DFT results

With PBEsol+D3(BJ), we obtain for Bi$_2$Ga$_2$CaO$_7$ (#155) a m$_e$* of 0.91 mₑ.
With r2SCAN-L, we obtain for TiZr$_2$Mg$_3$N$_6$ (#12) (remark: doubtful) a m$_e$* of 0.43 mₑ.
With DFT (r2SCAN), we obtain for MgLiRbSe$_2$ (#119) a m$_e$* of 0.25 mₑ.
With hybrid DFT (HSE06), we obtain for HgCdSr$_4$P$_2$As$_2$ (#6) a m$_e$* of 0.12 mₑ.
With DFT (r2SCAN), we obtain for AcLi$_2$BSe$_2$S$_2$ (#42) a m$_e$* of 0.43 mₑ.
Calculations on Zn$_2$GeSiN$_4$ (#121) with DFT (PBEsol) yield a m$_e$* of 0.25 mₑ.
Calculations on Ag2InAlTe2Se2 (P1) with DFT (LDA) yield a m$_e$* of 0.06 mₑ.
Calculations on BaSrO$_4$ (#12) with PBEsol+D3(BJ) yield a m$_e$* of 0.59 mₑ.
Calculations on CdRb$_4$P$_2$ (#166) with DFT (r2SCAN) yield a m$_e$* of 0.28 mₑ.
With DFT (r2SCAN), we obtain for ZnAg$_2$GeTe$_4$ (#82) a m$_e$* of 0.06 mₑ.
Calculations on Ga$_2$Rb$_2$Br$_5$Cl (#1) with DFT (LDA) yield a m$_e$* of 0.71 mₑ.
Calculations on LiNa$_3$K$_4$S$_2$Se$_2$ (#42) with DFT (r2SCAN) yield a m$_e$* of 0.30 mₑ.
Calculations on AlCsSbH (#160) with DFT (PBEsol) (remark: doubtful: two programs disagree under PBEsol) yield a m$_e$* of 0.30 mₑ.
Calculations on Al$_2$CdSeTe$_3$ (#1) with EV93 (remark: doubtful) yield a m$_e$* of 0.22 mₑ.
Calculations on Au$_2$Ca$_2$SeTeF$_2$ (#99) with hybrid DFT (HSE06) yield a m$_e$* of 0.25 mₑ.
Calculations on ZrCaO$_3$ (#63) with HISS+SOC yield a m$_e$* of 0.75 mₑ.
Calculations on Al$_2$STe$_2$ (#44) with hybrid DFT (HSE06) yield a m$_e$* of 0.36 mₑ.
With DFT (r2SCAN), we obtain for HgCd$_3$STe$_3$ (#156) (remark: doubtful: the gap is so narrow that the bands may be inverted) a m$_e$* of 0.05 mₑ.
Calculations on AuCs$_5$O$_2$Te (#123) with DFT (PBEsol) (remark: doubtful) yield a m$_e$* of 0.57 mₑ.
With vdW-DF2, we obtain for ThOHI (#166) a m$_e$* of 2.84 mₑ.
With DFT (r2SCAN), we obtain for Zn$_2$HgMgTe$_4$ (#115) a m$_e$* of 0.11 mₑ.
With DFT (LDA), we obtain for cubic perovskite HgCsF$_3$ (biaxial ε$_∥$ = -2.4%, (111) plane) a m$_e$* of 0.32 mₑ.
With DFT (r2SCAN), we obtain for HfZnN$_2$ (#141) a m$_e$* of 0.37 mₑ.
With optB88-vdW, we obtain for Rb2SeBr4I2 (C2/m) (remark: doubtful) a m$_e$* of 0.32 mₑ.
With hybrid DFT (HSE06), we obtain for Mg$_2$SiGePSb$_3$ (#1) (remark: doubtful) a m$_e$* of 0.38 mₑ.
Calculations on WPtPbO$_6$ (#149) with DFT (LDA) yield a m$_e$* of 0.80 mₑ.
Calculations on MgBe$_3$S$_2$Se$_2$ (#160) with DFT (r2SCAN) yield a m$_e$* of 0.39 mₑ.
With DFT (PBEsol), we obtain for AgCuFr$_2$S$_4$ (#38) a m$_e$* of 0.77 mₑ.
With r2SCAN-L, we obtain for LuInC3N6 (No. 161) a m$_e$* of 0.94 mₑ.
Calculations on CdMgRb$_2$As$_2$ (#115) with MN15-L yield a m$_e$* of 0.11 mₑ.
With DFT (PBEsol), we obtain for ScZn$_2$NO$_2$ (#36) a m$_e$* of 0.54 mₑ.
Calculations on GaAl$_3$Ba$_2$O$_8$ (#1) with hybrid DFT (HSE06) yield a m$_e$* of 0.44 mₑ.